DFT results

hydroxylated wurtzite ZnO(0001), with 5.6 bridging OH per nm², band of the bend of OH bonded to three Zn (the lower in wavenumber of 2 such; one mode per cell) at the reacting site after the step O-H* + SiMe3(NMe2) → O-SiMe3* + HNMe2, 1.1 nm² cell by GGA-PBEsol (remark: such values missed their lab check in r2SCAN+rVV10; the slab has an unscreened polarization field; the product may have lower forms) → harmonic frequency ω 525 cm⁻¹
a Si dangling bond (backed by three Si) near the interface of Si2N2O on Si(001), 1.0 Å into the Si from interface 2, total charge +1, reaction: Si-H + H in a bond of the channel → bare Si + H2 by HSE (remark: one path at one site in one model; the H2 is bound to the site; this method missed its lab check) → reverse activation energy 0.30 eV
elementary step SiHOH* + * → SiOH* + H* on Mo(321) by harmonic transition-state theory on optB88-vdW//rev-vdW-DF2 (remark: the same calculation in rev-vdW-DF2 missed its lab check on barriers) → log10 k_fwd (s⁻¹) at 200 °C 13.0, log10 k_fwd (s⁻¹) at 300 °C 13.0, log10 k_fwd (s⁻¹) at 400 °C 13.1, log10 of the reverse rate constant in s⁻¹ at 300 °C, per site at unit coverages 9.1
amorphous phase of In-Ga-Zn-O with 1:3:2 cation stoichiometry, O vacancy holding one H (charge 0; as H on metal; the missing O was bonded to 1 In, 1 Ga and 1 Zn; nearest metals Zn at 1.8 Å, Ga at 1.8 Å, In at 2.5 Å, Ga at 3.1 Å and Zn at 3.2 Å) by HSE (remark: not checked against measurements; a learned potential made the glass) → energy measured from the midpoint of the two neighbouring charge states' energies (never thermodynamically stable if positive) 0.78 eV
cubic Y2O3 in Ia-3, Al on Y's site, in its lowest form at each charge by DD-r2SCAN (remark: not checked against measurements) → relaxation volume ΔV_rel of the +1 charge state, Fermi energy at the valence band edge -11.6 Å3, defect relaxation volume in charge state +1 at EF = E_CBM -7.0 Å3
dissociation of adsorbed C2H4 into 2 adsorbed CH2 on the Si-terminated Mo3Si(110) surface by rev-vdW-DF2 → TS bond distance of the cleaving C–C bond 2.06 Å, transition-state imaginary-mode wavenumber with immobile slab atoms, sign dropped 471 cm⁻¹, Bader charge on the adsorbate in the transition state (net) -1.32 e, zero-point energy contribution to the forward activation barrier -0.07 eV
amorphous indium zinc oxide with an atomic In:Zn ratio of 5:1, H atom (neighbours In at 2.03 Å (which has 5 O), In at 2.12 Å (5 O); nearest O at 2.20 and 2.54 Å) with the most spin in its sphere at interstitial H (charge 0; as H on metal; nearest metals In at 2.0 Å, In at 2.1 Å, Zn at 3.1 Å, In at 3.2 Å and In at 3.5 Å) by LAK on r2SCAN geometries (remark: a learned potential made the glass; the structure isn't a minimum in HSE06; this form is never the stable one in HSE06) → Fermi contact term of the ¹H hyperfine interaction 817 MHz, smallest-magnitude principal value of the ¹H hyperfine tensor 815 MHz, ¹H A-tensor principal value (middle by absolute value) 817 MHz, largest-magnitude principal value of the ¹H hyperfine tensor 819 MHz
(2×1) Si(001) with H termination everywhere else, band of the antisymmetric Si-H stretch of SiH2 bonded to Cl and Sn (one mode per cell) at the reacting site after the step SiH2Cl2(g) → SiH2Cl* + Cl* (at the two atoms of one dimer (bare Si and bare Sn)), simulation cell of 2.4 nm² by r2SCAN+rVV10 (remark: the product may have lower forms) → harmonic frequency ω 2224 cm⁻¹, fundamental frequency in the Morse oscillator model 2146 cm⁻¹, harmonic wavenumber ν̃ of the deuterated analogue (D instead of H) 1608 cm⁻¹
the reaction CH3C(CH3)(O)NC(CH3)N* → CH3C(CH3)NC(CH3)N* + O* on Cu(111) by rev-vdW-DF2 (remark: this method missed its lab check) → activation energy from the adsorbed reactant 0.75 eV
clean Ru(0001), reaction [C6H6N]* + AlMe3 → Me* + [C6H6N]AlMe2* (AlMe3 = trimethylaluminium) at a full inhibitor layer of aniline (bound by aniline → C6H6N* + ½ H2; 1.9 per nm²), supercell area of 1.57 nm² by optB88-vdW//r2SCAN+rVV10 (remark: not checked against measurements) → ΔE_rxn (separated reactants → adsorbed products) -1.09 eV
calcium- and germanium-codoped wurtzite AlN, with 8.33% and 8.33% of cation sites occupied, respectively, 0 GPa, one Al40Ca4Ge4N48 quasirandom supercell, spatially uniform +P to −P switching through P6_3/mmc by HSE06 on r2SCAN+rVV10 geometries → computed energy gap (at the transition state) 3.5 eV
Al(111)-supported Ti6 cluster, most stable structure that is 3D or stands on the surface by r2SCAN+rVV10 → shortest Ti-Ti distance in the cluster 2.46 Å, shortest adsorbate–Al(surface) distance 2.57 Å, total Hirshfeld spin moment of the cluster 7.1 μB, energy to detach the cluster from the support with its shape held frozen (positive if bound) 11.37 eV
two-atom system of uncharged He and La in free space, lowest electronic state found, relative to the separated-atom limit by scalar-relativistic LDA (remark: not checked against measurements) → interaction energy at a separation of 0.1 Å 7561.5 eV, interaction energy at a separation of 0.125 Å 5241.3 eV, interaction energy at a separation of 0.15 Å 3840.9 eV, interaction energy at a separation of 0.2 Å 2276.9 eV, interaction energy at a separation of 0.25 Å 1443.2 eV, interaction energy at a separation of 0.3 Å 959.2 eV
H2PO4⁻-induced splitting of Sn(OH)3-OSn(OH)3 (SnO2 model cluster) at its Sn–O bond under aqueous conditions, with 3 extra explicit water molecules and 1 M etchant, route where the new group first attaches to the metal by ωB97M-V/C-PCM//B3LYP-D4 (remark: this method missed its lab check; the change with temperature is unreliable; the metal has fewer neighbors than in many solids, so may react far more easily than its film; the metal may hold too few waters; ωB97M-V's barriers on metals are below measured ones; forms with a further bridge, which can be much lower, were left out) → log10 of the Eyring rate constant per bond (s⁻¹) at 80 °C and 1 M etchant 7.0, log10 of the Eyring rate constant per bond (s⁻¹) at 160 °C and 1 M etchant 8.0
freestanding (010)-oriented HfO2 thin film 6 cation layers thick, cut from the ferroelectric orthorhombic Pca2_1 phase, polar axis along c, 2 NH3 adsorbed on each surface per 26 Å² cell by LDA on r2SCAN+rVV10 geometries (remark: not checked against measurements; sensitive to the arrangement of H) → magnitude of the vacuum potential step across the slab 0.01 eV
alpha-As2Te3, Li at an interstitial site by HSE06 + a hydrogenic model with r2SCAN's band mass (remark: a lower state may be missing; spin-orbit coupling matters here, and is left out; this method missed its lab check) → (+/0) thermodynamic transition level above the valence band edge 0.75 eV, (+/0) thermodynamic transition level below the conduction band edge 0.00 eV